Computed values

Task: estimate the rev-vdW-DF2//r2SCAN+rVV10 result for the ligand transfer F* + TiCl4 → Cl* + TiFCl3, which hands Cl to a top Al atom (originally bonded to 3 O and 3 F) on fluorinated alpha-Al$_{2}$O$_{3}$(0001), 15.3 F/nm² (1.37 nm² cell) (remark: r2SCAN+rVV10 missed its lab check on barriers; a surface atom is also pulled from its site).
Answer: activation energy from the adsorbed state 2.46 eV, transition-state energy vs. reactants at infinite separation 2.17 eV and reverse activation barrier relative to the adsorbed products 0.78 eV